* Ge–Ge bond-breaking reaction between water and Ge(OH)3-GeH3 (a cluster representing germanium) under aqueous conditions with NH3 as the assisting species, 3 additional explicit water molecules, 1 M etchant, associative mechanism: B3LYP-D4/C-PCM (remark: this method missed its lab check; ωB97M-V's barriers for Ge and SiGe are far above those from measured etch rates) Gibbs free energy rise ΔG (25 °C, between the two barrier-defining points of ωB97M-V) 112.0 kJ mol⁻¹
* hydrolytic cleavage of the silicon–germanium bond of the SiGe model compound SiH2(GeH3)-GeH3 by H2O in an aqueous medium, direct pathway with no adduct intermediate, in pure water, 2 extra water molecules treated explicitly: B3LYP-D4/C-PCM (remark: this method missed its lab check; rough, as its top isn't a saddle; ωB97M-V's barriers for Ge and SiGe are far above those from measured etch rates) Gibbs free energy rise ΔG (25 °C, between the two barrier-defining points of ωB97M-V) 137.3 kJ mol⁻¹
* aqueous cleavage of the Si-Sb bond of SiH2(OH)-SbH2 (a cluster model of antimony-doped silicon) by water (helped by NH3), 3 additional explicit water molecules, 1 M etchant, associative mechanism: B3LYP-D4/C-PCM (remark: this method missed its lab check) Gibbs free energy rise ΔG (25 °C, between the two barrier-defining points of ωB97M-V) 64.1 kJ mol⁻¹
* reaction of the F⁻ ion with SiH(SiH3)2-H (a cluster model of Si) in water that breaks the Si-H bond, no additional explicit H2O molecules, 1 mol/L etchant, associative route: B3LYP-D4/C-PCM (remark: this method missed its lab check; rough, as its top isn't a saddle; with so few waters the barrier may be far off) Gibbs free energy rise ΔG (25 °C, between the two barrier-defining points of ωB97M-V) 94.6 kJ mol⁻¹